First-principles data

SnSbO$_{4}$ [I4$_{1}$md, #109] by r²SCAN → reflectance trough wavelength 440 nm, reflectance at the dip minimum 6 %
LaYPt$_{2}$Ga$_{2}$ [P$\bar{3}$m1, #164] by r²SCAN → reflectance trough wavelength 450 nm, reflectance at the dip minimum 36 %
LaCoC$_{2}$ [Amm2, #38] by r²SCAN → reflectance trough wavelength 670 nm, reflectance at the dip minimum 39 %
Zr6InBi2 [P-62m] by r²SCAN → reflectance trough wavelength 520 nm, reflectance at the dip minimum 40 %
La$_{2}$MgNi$_{4}$Sb$_{3}$ [P$\bar{4}$m2, #115] by r²SCAN → reflectance trough wavelength 400 nm, reflectance at the dip minimum 34 %
NbNiIr$_{2}$ [P4/mmm, #123] by r²SCAN → reflectance trough wavelength 410 nm, reflectance at the dip minimum 61 %
La$_{2}$YBi$_{3}$ [Immm, #71] by r²SCAN+rVV10 → reflectance trough wavelength 670 nm, reflectance at the dip minimum 38 %
Ca$_{2}$LaScS$_{4}$ [P2/m, #10] by r²SCAN → reflectance trough wavelength 450 nm, reflectance at the dip minimum 8 %
SrPd2P4 [Fddd] by r²SCAN → reflectance trough wavelength 390 nm, reflectance at the dip minimum 35 %
Y2PdAgGa4 [Amm2] by r²SCAN → reflectance trough wavelength 410 nm, reflectance at the dip minimum 46 %
Y$_{4}$SbPSe$_{2}$ [P2/m, #10] by r²SCAN+rVV10 → reflectance trough wavelength 710 nm, reflectance at the dip minimum 14 %
Pu$_{2}$N$_{2}$Te [I4/mmm, #139] by r²SCAN → reflectance trough wavelength 560 nm, reflectance at the dip minimum 29 %
Ti8NiRh3 [P4/mmm] by r²SCAN → reflectance trough wavelength 740 nm, reflectance at the dip minimum 58 %
Y$_{2}$Pd$_{4}$InSn [P$\bar{3}$m1, #164] by r²SCAN → reflectance trough wavelength 520 nm, reflectance at the dip minimum 32 %
Li4EuN2 [I41/amd] by r²SCAN → reflectance trough wavelength 550 nm, reflectance at the dip minimum 17 %
La$_{2}$CF [R3m, #160] by r²SCAN → reflectance trough wavelength 400 nm, reflectance at the dip minimum 34 %
Ce2Ni2In [P4/mbm] by r²SCAN → reflectance trough wavelength 490 nm, reflectance at the dip minimum 51 %
Sc$_{2}$NiIn$_{2}$Sn$_{4}$ [Cmmm, #65] by r²SCAN → reflectance trough wavelength 580 nm, reflectance at the dip minimum 54 %
Mg5GaSn4 [P4/mmm] by r²SCAN → reflectance trough wavelength 480 nm, reflectance at the dip minimum 71 %
La2IrCu [P21/m] by r²SCAN → reflectance trough wavelength 420 nm, reflectance at the dip minimum 47 %
K$_{2}$Tl$_{2}$Te$_{2}$S [C2/m, #12] by r²SCAN+rVV10 → reflectance trough wavelength 510 nm, reflectance at the dip minimum 22 %
Zr$_{3}$Pt$_{5}$ [P4/mmm, #123] by r²SCAN → reflectance trough wavelength 700 nm, reflectance at the dip minimum 37 %
TaV$_{5}$Mo$_{6}$ [Immm, #71] by r²SCAN → reflectance trough wavelength 430 nm, reflectance at the dip minimum 55 %
BaZnSn [P63/mmc] by r²SCAN → reflectance trough wavelength 520 nm, reflectance at the dip minimum 33 %